Simulation summary

tetragonal Hf₂Mn [I4/mmm]
functional: AM05
formation energy per atom: -0.1 eV per atom

cubic CmPt₂ [Fd3̄m], uniaxially strained by +0.5% along [111]
functional: HSE06
computed electronic band gap: 0.0 eV

V2Sn [I4/mmm]
functional: LDA
remark: doubtful: it includes the strain energy of another functional's geometry
formation energy per atom: -0.1 eV per atom

Ba2Cu2HfS5 [C2/m]
functional: r2SCAN
Voigt–Reuss–Hill shear modulus: 33.65 GPa
isotropic Young's modulus in the Voigt–Reuss–Hill (VRH) scheme: 85.07 GPa
ν_VRH: 0.264
aggregate compressional wave velocity VP: 4.355 km/s
shear sound speed (polycrystalline): 2.466 km/s